DFT results

Calculations on the gas-phase reaction SiHMe(OEt)2 → SiH(OEt)2 + Me with a collision-limit estimate on CCSD(T)//PBE0-D3(BJ) (remark: not checked against measurements) yield a log10 k<sub>∞</sub> (s⁻¹), upper bound, 200 °C of -24.9, a log10 k<sub>∞</sub> (s⁻¹), upper bound, 300 °C of -17.3 and a log10 k<sub>∞</sub> (s⁻¹), upper bound, 400 °C of -11.9.
Calculations on the gas-phase reaction SeCl(OSiMe3) → SeCl + OSiMe3 with a collision-limit estimate on PBE0-D3(BJ) (remark: not checked against measurements) yield a log10 k<sub>∞</sub> (s⁻¹), upper bound, 200 °C of -11.3, a log10 k<sub>∞</sub> (s⁻¹), upper bound, 300 °C of -6.1 and a log10 k<sub>∞</sub> (s⁻¹), upper bound, 400 °C of -2.5.
Calculations on the gas-phase reaction ScCp2Me → ScCp2 + Me with a collision-limit estimate on ωB97M-V//PBE0-D3(BJ) (remark: not checked against measurements) yield a log10 k<sub>∞</sub> (s⁻¹), upper bound, 200 °C of -9.9, a log10 k<sub>∞</sub> (s⁻¹), upper bound, 300 °C of -5.0 and a log10 k<sub>∞</sub> (s⁻¹), upper bound, 400 °C of -1.6.
With a collision-limit estimate on ωB97M(2)//PBE0-D3(BJ), we obtain for the gas-phase reaction InCl2(SMe) → InCl2 + SMe (remark: not checked against measurements) a log10 k<sub>∞</sub> (s⁻¹), upper bound, 200 °C of -12.0, a log10 k<sub>∞</sub> (s⁻¹), upper bound, 300 °C of -6.6 and a log10 k<sub>∞</sub> (s⁻¹), upper bound, 400 °C of -2.9.